DFT results

We ran EAM (force field) on PdCuCo6 (#25) and found that its energy of mixing from Co3Cu and Co3Pd in the P-6m2 structure is -4.151 meV/atom.